Compound; Case; Functional; Remark; Common logarithm of the transition-state theory (TST) rate per bond per second in 1 molar etchant at 80 °C
F⁻-mediated aqueous Si-O bond scission in Si(OH)3-OSi(CH3)3, modelling a silylated oxide or a low-k film; associative attack at 1 molar etchant, with 3 more water molecules included explicitly; LC-ωPBE-D3(BJ)/SMD//B3LYP-D4; "this method missed its lab check; the change with temperature is unreliable"; -1.8